Calculated properties

PBE0-1/3 gives Cs4Mg2Cd2Sb3As (Fmm2) (at 1 GPa) a calculated band gap of 2.0 eV.